Relaxed structures from a DFT study of interstitial W in MgZn7Se8 (F-43m)

They can include metastable forms and reference structures, such as a clean host or a free molecule. Learned potentials proposed many of the starting structures, and made any amorphous part.

A periodic cell (Mg4Se32WZn28, charge +4, net moment 2 μB), relaxed in r2SCAN with forces of up to 0.13 eV/Å left:
65
Lattice="0 11.4043 0 -11.4043 0 0 0 0 11.4043" pbc="T T T"
Zn -5.709 0.018 0.015
Mg -0.007 0.003 0.022
Zn -0.006 5.722 0.013
Se -4.249 1.424 1.391
Se -1.404 4.261 1.388
Se -10.004 7.18 1.393
Se -7.164 10.018 1.392
Se -9.949 1.479 1.473
Se -7.137 4.281 1.495
Se -1.488 9.942 1.472
Se -4.318 7.095 1.567
Zn -8.554 0.023 2.838
Zn -2.874 0.008 2.838
Zn -0.006 2.873 2.838
Zn -0.025 8.556 2.838
Zn -5.697 2.6 2.868
Zn -8.822 5.726 2.859
W -5.753 5.667 2.949
Zn -2.601 5.686 2.872
Zn -5.73 8.814 2.863
Se -1.408 1.414 4.231
Se -10.015 10.02 4.231
Se -7.205 1.451 4.278
Se -9.97 4.217 4.271
Se -4.271 4.289 4.285
Se -7.134 7.152 4.279
Se -1.444 7.205 4.274
Se -4.216 9.977 4.267
Mg -5.704 0.012 5.699
Zn -0.019 0.011 5.719
Zn -8.595 2.829 5.742
Mg -0.003 5.714 5.699
Zn -2.837 8.589 5.733
Zn -2.555 2.548 5.986
Zn -5.718 5.71 5.99
Zn -8.874 8.87 5.981
Se -10.003 1.428 7.144
Se -1.431 9.999 7.138
Se -4.266 1.443 7.188
Se -7.175 4.25 7.167
Se -1.443 4.268 7.175
Se -9.979 7.158 7.185
Se -4.255 7.177 7.16
Se -7.158 9.985 7.173
Zn -2.873 5.691 8.549
Zn -8.582 0.013 8.568
Zn -2.844 0.004 8.575
Zn -0.016 2.844 8.574
Zn -5.687 2.871 8.561
Zn -8.561 5.732 8.564
Zn -5.735 8.566 8.554
Zn -0.023 8.579 8.564
Se -1.449 1.448 9.949
Se -4.208 4.219 9.929
Se -7.201 7.21 9.925
Se -9.97 9.967 9.941
Se -7.099 1.427 9.956
Se -9.999 4.318 9.964
Se -1.424 7.098 9.954
Se -4.32 10.001 9.965
Zn -8.812 2.604 11.12
Zn -2.593 8.822 11.098
Mg -5.701 5.719 11.189
Zn -2.823 2.833 11.37
Zn -8.585 8.594 11.369

A periodic cell (Mg4Se32WZn28, charge +2, net moment 2 μB), relaxed in r2SCAN:
65
Lattice="0 11.4043 0 -11.4043 0 0 0 0 11.4043" pbc="T T T"
Zn -5.723 0.034 0.048
Mg -0.025 0.034 0.022
Zn -8.533 2.84 0.029
Zn -2.85 2.863 0.031
Mg -5.701 5.703 0
Zn -0.024 5.736 0.022
Zn -2.825 8.54 0.042
Zn -8.597 8.595 0.024
Se -4.281 1.445 1.435
Se -1.425 4.303 1.424
Se -9.964 7.128 1.44
Se -7.129 9.967 1.433
Se -9.955 1.493 1.459
Se -7.167 4.271 1.472
Se -4.269 7.176 1.469
Se -1.472 9.961 1.47
Zn -8.531 0.054 2.802
Zn -5.729 2.834 2.836
Zn -0.032 2.861 2.848
Zn -2.831 5.738 2.828
Zn -0.043 8.54 2.824
Zn -2.855 0.029 2.853
Zn -8.591 5.664 2.877
Zn -5.682 8.589 2.874
Se -4.213 4.23 4.211
Se -4.245 9.968 4.243
Se -10.068 10.097 4.169
Se -7.16 1.449 4.255
Se -1.437 1.445 4.279
Se -9.97 4.234 4.255
Se -1.471 7.175 4.267
Se -7.151 7.144 4.374
Zn -8.742 8.724 5.501
Zn -5.609 5.505 5.604
Zn -0.049 0.034 5.721
Zn -8.611 2.805 5.659
Zn -2.839 2.833 5.728
Mg -0.002 5.703 5.699
Zn -2.875 8.589 5.679
Mg -5.712 11.377 5.709
Se -9.978 1.407 7.139
Se -7.105 4.223 7.103
Se -4.376 7.144 7.148
Se -9.903 7.234 7.121
Se -1.436 9.968 7.127
Se -4.258 1.449 7.159
Se -1.474 4.271 7.165
W -7.181 7.103 7.179
Se -7.179 9.834 7.178
Zn -2.804 0.055 8.53
Zn -0.03 2.841 8.532
Zn -5.66 2.805 8.611
Zn -8.638 5.506 8.634
Zn -2.88 5.664 8.589
Zn -0.028 8.596 8.596
Zn -8.595 11.374 8.593
Zn -5.502 8.724 8.741
Se -7.123 7.234 9.899
Se -7.142 1.406 9.976
Se -1.46 1.494 9.953
Se -10.027 4.239 10.026
Se -4.257 4.234 9.969
Se -1.443 7.128 9.961
Se -9.979 9.953 9.977
Se -4.17 10.097 10.067

A periodic cell (Mg4Se32WZn28), relaxed in r2SCAN:
65
Lattice="0 11.4043 0 -11.4043 0 0 0 0 11.4043" pbc="T T T"
Mg -5.674 5.682 0.028
Zn -0.022 5.694 0.023
Se -10.034 1.367 1.387
Se -7.199 4.237 1.441
Se -9.979 7.147 1.414
Se -4.23 7.203 1.446
Se -7.142 9.984 1.405
Se -1.389 10.024 1.389
Se -4.344 1.463 1.464
W -1.468 1.472 1.463
Se -1.477 4.342 1.478
Zn -8.553 5.728 2.821
Zn -11.38 8.609 2.832
Zn -5.729 8.557 2.821
Zn -8.607 11.376 2.832
Zn -11.36 2.938 2.944
Zn -5.744 2.895 2.882
Zn -2.899 5.745 2.898
Zn -2.938 11.361 2.928
Se -7.2 1.45 4.227
Se -1.447 7.203 4.23
Se -1.468 1.461 4.338
Se -9.9 4.255 4.253
Se -4.308 4.304 4.306
Se -7.123 7.126 4.255
Se -4.255 9.91 4.253
Se -9.975 9.978 4.304
Mg -5.678 0.038 5.678
Zn -0.001 0.02 5.691
Zn -8.552 2.825 5.728
Zn -2.883 2.895 5.74
Zn -5.726 5.719 5.725
Mg -0.028 5.684 5.675
Zn -8.539 8.528 5.7
Zn -2.822 8.559 5.726
Se -9.986 1.427 7.143
Se -7.13 4.264 7.132
Se -9.932 7.109 7.122
Se -4.255 7.126 7.12
Se -7.111 9.934 7.108
Se -1.408 9.985 7.139
Se -4.225 1.449 7.199
Se -1.442 4.235 7.196
Zn -8.494 0.005 8.485
Zn -2.82 5.728 8.55
Zn -11.39 8.503 8.503
Zn -5.701 8.528 8.536
Zn -5.728 2.823 8.551
Zn 0.001 2.83 8.62
Zn -8.561 5.674 8.56
Zn -2.832 11.375 8.607
Se -9.796 9.817 9.796
Se -4.252 4.257 9.897
Se -7.12 7.107 9.929
Se -7.149 1.426 9.98
Se -1.384 1.364 10.033
Se -9.999 4.29 9.998
Se -1.413 7.146 9.978
Se -4.307 9.977 9.974
Mg -11.218 11.207 11.222
Zn -5.698 0.021 11.402
Zn -8.621 2.829 11.402
Zn -2.943 2.939 11.354
Zn -8.503 8.5 11.386
Zn -2.831 8.608 11.377

A periodic cell (Mg4Se32WZn28, charge +6), relaxed in r2SCAN with forces of up to 0.25 eV/Å left:
65
Lattice="0 11.4043 0 -11.4043 0 0 0 0 11.4043" pbc="T T T"
Se -9.894 1.419 1.4
Se -7.182 4.298 1.403
Se -9.953 7.153 1.433
Se -4.282 7.211 1.4
Se -1.405 9.924 1.403
Se -7.14 9.964 1.448
Se -4.218 1.483 1.489
Se -1.501 4.199 1.499
Zn -8.55 5.729 2.828
Zn -5.736 8.538 2.845
Zn -11.378 8.557 2.827
Zn -8.562 11.37 2.844
Zn -11.006 2.817 2.882
Zn -6.121 2.835 2.865
W -2.857 2.845 2.851
Zn -2.883 6.097 2.881
Zn -2.869 10.983 2.866
Se -1.492 1.48 4.216
Se -4.218 4.21 4.214
Se -7.151 7.143 4.249
Se -9.964 9.957 4.246
Se -7.222 1.396 4.306
Se -9.894 4.301 4.282
Se -1.402 7.212 4.28
Se -4.308 9.882 4.306
Zn -8.565 2.857 5.736
Mg -11.361 5.746 5.721
Zn -2.848 8.538 5.736
Zn -8.558 8.551 5.731
Mg -5.744 11.362 5.741
Zn -6.033 6.034 6.028
Zn -11.071 11.073 6.03
Zn -2.869 2.833 6.112
Se -9.963 1.451 7.148
Se -7.142 4.254 7.141
Se -4.253 7.142 7.148
Se -1.45 9.964 7.138
Se -4.308 1.396 7.219
Se -1.407 4.295 7.176
Se -9.934 7.173 7.169
Se -7.177 9.928 7.175
Zn -11.378 2.87 8.544
Zn -8.548 5.733 8.545
Zn -2.833 5.727 8.542
Zn -11.374 8.561 8.542
Zn -5.737 2.857 8.563
Zn -5.732 8.551 8.554
Zn -8.556 11.373 8.554
Zn -2.848 11.37 8.56
Se -1.402 1.418 9.891
Se -9.952 4.264 9.949
Se -4.282 4.3 9.892
Se -7.172 7.175 9.931
Se -1.441 7.156 9.945
Se -9.933 9.934 9.931
Se -7.149 1.452 9.961
Se -4.25 9.957 9.961
Zn -2.884 2.819 11.005
Zn -11.049 6.062 11.037
Zn -6.03 11.076 11.071
Zn -8.548 2.871 11.376
Mg -5.723 5.747 11.358
Zn -8.546 8.561 11.373
Zn -2.832 8.557 11.376
Mg -11.36 11.383 11.358

A periodic cell (Mg4Se32WZn28, charge +1, net moment 1 μB), relaxed in r2SCAN with forces of up to 0.15 eV/Å left:
65
Lattice="0 11.4043 0 -11.4043 0 0 0 0 11.4043" pbc="T T T"
Zn -5.722 0.036 0.048
Mg -0.018 0.034 0.015
Zn -8.528 2.848 0.013
Zn -2.853 2.849 0.033
Zn -0.026 5.734 0.024
Zn -8.584 8.573 -0.001
Zn -2.826 8.56 0.033
Se -1.43 4.293 1.428
Se -9.98 7.135 1.432
Se -7.132 9.972 1.423
Se -9.949 1.494 1.451
Se -4.291 1.453 1.456
Se -7.168 4.272 1.465
Se -4.253 7.181 1.462
Se -1.474 9.979 1.473
Zn -8.532 0.044 2.802
Zn -0.033 2.848 2.85
Zn -2.837 5.736 2.832
Zn -0.034 8.56 2.824
Zn -2.873 0.021 2.871
Zn -5.731 2.865 2.861
Zn -8.607 5.675 2.868
Zn -5.699 8.571 2.867
Se -9.973 4.221 4.249
Se -4.249 4.283 4.247
Se -1.464 7.18 4.248
Se -4.251 9.946 4.248
Se -10.057 10.095 4.187
Se -7.156 1.443 4.252
Se -1.458 1.453 4.289
Se -7.19 7.155 4.291
Zn -8.733 8.655 5.492
Zn -5.646 5.595 5.646
Zn -0.048 0.036 5.72
Zn -8.593 2.811 5.669
Zn -2.864 2.865 5.73
Mg 0 5.709 5.688
Zn -2.867 8.572 5.695
Mg -5.721 11.359 5.718
Se -9.975 1.403 7.138
Se -7.128 4.189 7.126
Se -9.938 7.227 7.106
Se -1.425 9.973 7.13
Se -4.255 1.443 7.154
Se -1.467 4.272 7.167
W -7.168 7.084 7.166
Se -4.29 7.157 7.187
Se -7.175 9.821 7.173
Zn -2.805 0.045 8.531
Zn -0.015 2.848 8.527
Zn -5.672 2.811 8.592
Zn -8.638 5.56 8.634
Zn -2.869 5.675 8.605
Zn -0.003 8.575 8.585
Zn -8.584 11.35 8.582
Zn -5.494 8.655 8.732
Se -1.454 1.495 9.948
Se -7.107 7.226 9.935
Se -7.14 1.402 9.973
Se -4.251 4.221 9.97
Se -10.02 4.256 10.02
Se -1.434 7.135 9.98
Se -9.98 9.952 9.979
Se -4.189 10.095 10.055
Mg -5.691 5.709 11.402

A periodic cell (Mg4Se32WZn28, charge +3, net moment 3 μB), relaxed in r2SCAN:
65
Lattice="0 11.4043 0 -11.4043 0 0 0 0 11.4043" pbc="T T T"
Zn -5.728 0.039 0.045
Mg -0.022 0.026 0.019
Zn -2.852 2.841 0.032
Mg -5.692 5.694 0.002
Zn -0.05 5.727 0.047
Zn -2.821 8.537 0.049
Zn -8.619 8.606 0.038
Zn -8.536 2.818 0.05
Se -4.286 1.433 1.433
Se -1.436 4.281 1.434
Se -9.969 7.127 1.435
Se -7.132 9.965 1.43
Se -9.955 1.472 1.47
Se -7.168 4.271 1.466
Se -4.268 7.17 1.465
Se -1.468 9.958 1.466
Zn -2.845 0.029 2.842
Zn -8.532 0.051 2.818
Zn -5.733 2.824 2.821
Zn -0.033 2.841 2.849
Zn -2.824 5.735 2.821
Zn -0.051 8.537 2.819
Zn -8.61 5.651 2.85
Zn -5.657 8.605 2.852
Se -9.973 4.238 4.245
Se -4.188 4.195 4.186
Se -4.24 9.976 4.238
Se -10.075 10.085 4.178
Se -1.435 1.433 4.283
Se -7.164 1.471 4.266
Se -1.468 7.17 4.266
Se -7.132 7.135 4.374
Zn -5.534 5.523 5.532
Zn -8.74 8.728 5.494
Mg -5.692 0.003 5.69
Zn -0.047 0.038 5.726
Zn -8.61 2.838 5.657
Zn -2.823 2.822 5.732
Mg -0.004 5.694 5.69
Zn -2.854 8.605 5.656
Se -9.969 1.431 7.131
Se -7.129 4.374 7.127
W -7.143 7.145 7.141
Se -4.376 7.135 7.13
Se -1.432 9.966 7.13
Se -4.269 1.47 7.163
Se -1.468 4.271 7.165
Se -9.85 7.176 7.169
Se -7.171 9.849 7.17
Zn -2.82 0.051 8.53
Zn -0.053 2.818 8.533
Zn -8.612 0.029 8.61
Zn -5.658 2.838 8.609
Zn -2.852 5.651 8.608
Zn -0.039 8.606 8.616
Zn -8.732 5.483 8.73
Zn -5.495 8.727 8.739
Se -7.17 7.176 9.848
Se -7.133 1.431 9.967
Se -1.473 1.472 9.953
Se -4.246 4.238 9.972
Se -1.437 7.127 9.966
Se -9.962 9.959 9.96
Se -10.086 4.181 10.083
Se -4.18 10.085 10.073

A periodic cell (Mg4Se32WZn28, charge +5, net moment 1 μB), relaxed in r2SCAN with forces of up to 0.21 eV/Å left:
65
Lattice="0 11.4043 0 -11.4043 0 0 0 0 11.4043" pbc="T T T"
Se -9.904 1.433 1.41
Se -7.178 4.286 1.408
Se -9.956 7.15 1.437
Se -4.269 7.201 1.41
Se -1.417 9.929 1.407
Se -7.144 9.961 1.44
Se -4.233 1.469 1.495
Se -1.49 4.212 1.497
Zn -8.55 5.709 2.83
Zn -5.72 8.543 2.841
Zn -11.398 8.556 2.829
Zn -8.562 11.386 2.841
Zn -11.096 2.829 2.871
Zn -6.041 2.838 2.86
W -2.862 2.842 2.868
Zn -2.873 6.009 2.872
Zn -2.864 11.065 2.86
Se -1.471 1.459 4.222
Se -4.241 4.23 4.221
Se -7.151 7.145 4.248
Se -9.961 9.956 4.248
Se -7.212 1.411 4.292
Se -9.907 4.286 4.271
Se -1.416 7.199 4.271
Se -4.292 9.894 4.292
Zn -8.562 2.859 5.717
Mg -11.369 5.738 5.725
Zn -2.844 8.545 5.716
Zn -8.556 8.551 5.728
Mg -5.732 11.375 5.74
Zn -2.863 2.838 6.021
Zn -6.022 6.025 6.018
Zn -11.081 11.084 6.019
Se -9.962 1.453 7.143
Se -7.145 4.258 7.141
Se -4.25 7.144 7.143
Se -1.444 9.961 7.14
Se -4.288 1.413 7.213
Se -1.419 4.284 7.175
Se -9.933 7.174 7.17
Se -7.174 9.933 7.172
Zn -11.398 2.87 8.544
Zn -8.552 5.729 8.549
Zn -2.833 5.708 8.544
Zn -11.377 8.554 8.548
Zn -5.717 2.859 8.558
Zn -5.727 8.551 8.55
Zn -8.555 11.38 8.55
Zn -2.843 11.389 8.558
Se -1.416 1.434 9.898
Se -4.268 4.286 9.899
Se -7.172 7.176 9.929
Se -9.931 9.935 9.929
Se -7.147 1.451 9.959
Se -9.958 4.263 9.953
Se -1.439 7.148 9.953
Se -4.252 9.959 9.959
Zn -2.873 2.829 11.105
Zn -11.081 6.025 11.08
Zn -6.017 11.089 11.084
Zn -8.55 2.868 11.387
Mg -5.717 5.739 11.356
Zn -8.552 8.554 11.376
Zn -2.834 8.555 11.387
Mg -11.367 11.389 11.356

A periodic cell (Mg4Se32WZn28, charge -1, net moment 3 μB), relaxed in r2SCAN with forces of up to 0.18 eV/Å left:
65
Lattice="0 11.4043 0 -11.4043 0 0 0 0 11.4043" pbc="T T T"
Zn -2.867 2.835 0.032
Mg -5.691 5.711 0.047
Zn -2.86 8.572 0.04
Mg -0.009 0.041 0.067
Zn -8.546 8.571 0.078
Se -4.31 1.396 1.407
Se -1.403 4.265 1.403
Se -9.934 1.464 1.505
Se -7.169 4.218 1.493
Se -10.066 7.166 1.483
Se -4.248 7.18 1.502
Se -7.145 9.996 1.462
Se -1.474 9.962 1.483
Zn -2.885 0.008 2.847
Zn -5.745 2.81 2.829
Zn -8.575 5.723 2.807
Zn -2.81 5.686 2.81
Zn -0.03 2.844 2.867
Zn -5.748 8.544 2.877
Zn -0.049 8.563 2.892
Zn -8.587 11.378 2.915
Se -7.172 1.452 4.245
Se -4.191 4.192 4.173
Se -9.958 4.264 4.233
Se -1.458 7.122 4.244
Se -4.254 9.931 4.24
Se -1.431 1.398 4.274
Se -7.125 7.081 4.29
Se -10.001 9.927 4.294
Zn -5.538 5.618 5.57
Mg -5.64 0.048 5.681
Zn -8.615 2.825 5.67
Zn -2.827 2.825 5.713
Mg -11.394 5.695 5.742
Zn -2.82 8.543 5.661
Zn -11.379 11.383 5.696
Zn -8.61 8.411 5.801
Se -7.411 10.263 6.94
Se -6.977 4.147 6.981
Se -10.086 1.504 7.116
Se -4.148 7.065 7.064
Se -1.512 10.047 7.087
Se -4.227 1.467 7.187
Se -1.47 4.219 7.16
Se -10.154 7.204 7.299
Zn -7.308 6.401 7.628
Zn -2.881 0.004 8.588
Zn -8.642 0.167 8.57
Zn -5.688 2.827 8.602
Zn -0.067 2.866 8.647
Zn -2.813 5.669 8.564
Zn -5.624 8.428 8.573
Zn -0.263 8.588 8.559
W -8.095 8.469 8.68
Se -10.006 4.24 9.905
Se -10.045 9.981 9.907
Se -1.5 1.425 9.987
Se -7.156 1.453 10.016
Se -4.243 4.248 9.966
Se -4.245 9.963 9.994
Se -1.479 7.097 10.059
Se -7.72 6.592 10.368
Zn -8.649 2.933 11.392
Zn -11.311 5.635 11.364
Zn -5.733 11.357 11.369

A periodic cell (Mg4Se32WZn28, charge +4, net moment 2 μB), relaxed in r2SCAN:
65
Lattice="0 11.4043 0 -11.4043 0 0 0 0 11.4043" pbc="T T T"
Mg -11.357 0.059 0.009
Se -4.36 1.575 1.319
Se -9.867 7.078 1.32
Se -9.913 1.507 1.438
Se -7.107 10.019 1.446
Se -7.145 4.286 1.453
Se -1.4 4.313 1.454
Se -4.223 7.188 1.466
Se -1.452 9.989 1.61
Zn -3.04 0.271 2.698
Zn -11.142 8.404 2.716
Zn -8.512 0.104 2.797
Zn -11.321 2.893 2.805
Zn -2.896 5.688 2.805
Zn -5.73 8.519 2.795
Zn -5.737 2.93 2.885
Zn -8.506 5.694 2.877
Se -7.144 1.482 4.244
Se -9.946 4.278 4.239
Se -1.437 7.334 4.243
Se -4.115 9.992 4.221
Se -1.418 1.348 4.276
Se -4.239 4.309 4.29
Se -7.116 7.179 4.277
Se -10.043 10.012 4.279
W -1.419 10.015 4.253
Mg -5.684 0.059 5.719
Zn -8.5 2.927 5.675
Mg -11.359 5.738 5.716
Zn -5.735 5.698 5.679
Zn -2.894 2.913 5.786
Zn -8.505 8.527 5.772
Zn -11.187 0.197 5.883
Zn -3.03 8.428 5.928
Se -1.397 10.02 7.002
Se -7.109 4.309 7.133
Se -1.435 4.285 7.142
Se -7.145 9.989 7.142
Se -4.245 1.499 7.173
Se -9.869 1.564 7.207
Se -4.367 7.066 7.228
Se -9.916 7.173 7.17
Zn -8.498 0.025 8.586
Zn -2.899 0.104 8.59
Zn -5.7 2.897 8.579
Zn -0.006 2.921 8.59
Zn -8.516 5.716 8.579
Zn -2.815 5.698 8.588
Zn -11.306 8.52 8.59
Zn -5.737 8.615 8.589
Se -1.439 1.477 9.947
Se -4.223 4.278 9.944
Se -7.148 7.202 9.948
Se -9.941 9.991 9.941
Se -7.112 1.469 9.978
Se -9.96 4.312 9.973
Se -1.406 7.188 9.979
Se -4.239 10.015 9.98
Zn -5.731 0.014 11.37
Zn -8.52 2.903 11.393
Zn -2.803 2.932 11.366
Mg -5.69 5.732 11.392
Zn -0.003 5.691 11.369
Zn -2.899 8.527 11.375
Zn -8.499 8.624 11.366

A periodic cell (Mg4Se32WZn28, charge +1, net moment 1 μB), relaxed in r2SCAN with forces of up to 0.15 eV/Å left:
65
Lattice="0 11.4043 0 -11.4043 0 0 0 0 11.4043" pbc="T T T"
Zn -2.891 2.832 0.005
Zn -2.995 8.532 0.08
Mg -11.254 0.19 0.158
Se -4.332 1.432 1.391
Se -7.138 4.301 1.43
Se -1.439 4.276 1.38
Se -10.026 7.125 1.405
Se -7.189 9.986 1.382
Se -1.414 10.031 1.379
Se -9.821 1.587 1.544
Se -4.274 7.14 1.466
Zn -2.886 0.043 2.796
Zn -5.732 2.872 2.83
Zn -8.573 5.71 2.82
Zn -2.845 5.675 2.83
Zn -5.738 8.584 2.813
Zn -0.015 8.562 2.814
Zn -8.525 0.008 2.887
Zn -0.023 2.886 2.858
Se -1.444 1.422 4.246
Se -9.952 4.266 4.224
Se -4.284 4.282 4.245
Se -7.127 7.139 4.219
Se -1.486 7.181 4.197
Se -10.019 10 4.245
Se -4.242 9.954 4.193
Se -7.139 1.474 4.254
Mg -0.044 5.697 5.649
Zn -8.541 8.586 5.602
Zn -8.579 2.854 5.67
Zn -2.839 2.88 5.653
Zn -5.74 5.686 5.655
Zn -2.912 8.516 5.672
Mg -5.71 11.377 5.686
Zn -0.044 11.396 5.709
Se -9.839 7.076 7.026
Se -10.028 1.444 7.08
Se -4.271 1.506 7.099
Se -1.475 4.247 7.146
Se -7.137 4.261 7.097
Se -4.343 7.12 7.084
Se -1.433 9.894 7.141
Se -7.236 9.968 7.136
Zn -11.31 8.34 8.315
Zn -8.65 0.03 8.514
Zn -3.023 0.12 8.511
Zn -0.015 2.841 8.522
Zn -5.735 2.86 8.538
Zn -8.536 5.659 8.543
Zn -2.899 5.718 8.485
Zn -5.803 8.515 8.472
Se -7.186 1.438 9.94
Se -4.239 4.239 9.911
Se -10.011 4.288 9.948
Se -7.238 7.19 9.929
Se -1.427 7.173 9.876
Se -10.143 9.956 9.898
Se -4.409 9.95 9.936
W -1.529 9.969 9.917
Se -1.408 1.416 10.004
Mg -5.712 5.734 11.331
Zn -5.776 0.034 11.386
Zn -8.526 2.931 11.374
Zn -0.028 5.727 11.371
Zn -8.663 8.566 11.388

A periodic cell (Mg4Se32WZn28), relaxed in r2SCAN with forces of up to 0.11 eV/Å left:
65
Lattice="0 11.4043 0 -11.4043 0 0 0 0 11.4043" pbc="T T T"
Zn -8.559 2.794 0.037
Mg -5.696 5.679 0.009
Mg -0.001 11.391 0.005
Zn -2.934 2.757 0.125
Zn -11.315 5.766 0.068
Zn -2.889 8.532 0.053
Se -7.121 9.963 1.439
Se -9.939 1.408 1.485
Se -4.308 1.376 1.472
Se -7.167 4.221 1.47
Se -1.388 4.282 1.464
Se -9.933 7.147 1.458
Se -4.266 7.135 1.492
Se -1.454 9.922 1.472
Zn -11.381 2.816 2.854
Zn -5.72 2.851 2.881
Zn -8.547 5.671 2.879
Zn -2.852 5.684 2.855
Zn -5.721 8.527 2.878
Zn -0.013 8.526 2.875
Zn -8.556 11.362 2.882
Zn -2.828 11.37 2.874
Se -7.16 1.431 4.246
Se -4.241 9.921 4.243
Se -1.425 1.405 4.285
Se -9.947 4.221 4.258
Se -4.276 4.254 4.292
Se -7.137 7.107 4.303
Se -1.456 7.125 4.258
Se -9.984 9.942 4.3
Zn -8.528 2.844 5.689
Zn -2.888 2.787 5.723
Mg -0.022 5.65 5.737
Zn -5.715 5.667 5.714
Zn -8.583 8.503 5.736
Zn -2.827 8.549 5.687
Mg -5.73 11.347 5.699
Zn -0.018 11.372 5.707
Se -9.932 1.378 7.095
Se -7.13 4.251 7.143
Se -4.291 7.147 7.096
Se -1.422 9.95 7.14
Se -4.282 1.4 7.152
Se -1.491 4.176 7.164
Se -9.974 7.117 7.192
Se -7.178 9.898 7.178
Zn -11.307 2.75 8.486
Zn -5.689 2.813 8.547
Zn -2.908 5.79 8.49
Zn -2.868 11.385 8.534
Zn -8.573 5.669 8.566
Zn -5.711 8.526 8.579
Zn -0.01 8.517 8.58
Zn -8.546 11.368 8.577
Se -1.45 1.405 9.921
Se -4.273 4.236 9.927
Se -7.128 1.402 9.987
Se -9.962 4.228 10.016
W -1.472 4.211 10.012
Se -7.165 7.127 9.951
Se -1.448 7.133 10.036
Se -9.948 9.921 9.957
Se -4.277 9.952 9.988
Zn -8.526 8.548 11.397
Zn -5.713 11.37 11.391

A periodic cell (Mg4Se32WZn28, charge +4, net moment 2 μB), relaxed in r2SCAN:
65
Lattice="0 11.4043 0 -11.4043 0 0 0 0 11.4043" pbc="T T T"
Se -9.995 1.446 1.44
Se -1.452 4.285 1.427
Se -10.019 7.152 1.439
Se -4.321 7.195 1.433
Se -7.188 9.946 1.445
Se -1.497 9.946 1.442
Se -4.366 1.449 1.45
Se -7.255 4.243 1.472
Zn -2.812 2.832 2.849
W -5.811 2.883 2.831
Zn -2.825 5.914 2.759
Zn -8.664 11.34 2.773
Zn -11.289 2.848 2.875
Zn -8.673 5.794 2.94
Zn -5.743 8.548 2.865
Zn -0.05 8.575 2.856
Zn -2.83 11.19 2.965
Se -7.233 1.51 4.208
Se -1.456 1.424 4.29
Se -9.994 4.277 4.275
Se -4.359 4.261 4.259
Se -7.184 7.157 4.279
Se -1.5 7.197 4.261
Se -4.333 9.925 4.285
Se -10.008 9.982 4.273
Mg -0.061 5.74 5.724
Zn -8.612 8.557 5.736
Zn -2.904 8.56 5.727
Mg -5.756 11.389 5.736
Zn -8.669 2.941 5.791
Zn -2.829 2.759 5.917
Zn -5.939 5.885 5.9
Zn -11.299 11.234 5.883
Se -10.014 1.441 7.142
Se -4.314 7.146 7.144
Se -4.331 1.439 7.193
Se -7.186 4.27 7.169
Se -1.503 4.278 7.18
Se -10.003 7.174 7.168
Se -7.232 9.963 7.157
Se -1.493 9.969 7.155
Zn -0.05 2.87 8.549
Zn -5.778 8.571 8.535
Zn -2.901 0.007 8.561
Zn -5.746 2.853 8.575
Zn -8.62 5.738 8.558
Zn -2.902 5.726 8.569
Zn -0.04 8.548 8.573
Zn -8.617 11.378 8.566
Se -1.495 1.458 9.925
Se -4.327 4.285 9.93
Se -7.228 7.184 9.932
Se -10.005 9.951 9.948
Se -7.183 1.431 9.961
Se -10.013 4.273 9.975
Se -1.485 7.14 9.986
Se -4.311 9.97 9.96
Zn -2.829 2.955 11.198
Zn -5.95 11.19 11.214
Zn -8.661 2.773 11.335
Zn -11.318 5.839 11.282
Mg -5.754 5.765 11.362
Zn -8.618 8.56 11.373
Zn -2.898 8.566 11.402
Mg -0.057 11.399 11.381
